Computed values

AuBaMg2Pt [I4mm], neutral Pt antisite on the Au site (Pt_{Au}), 25-atom supercell, referenced to the pure elements / PBEsol / energy of formation: -0.2 eV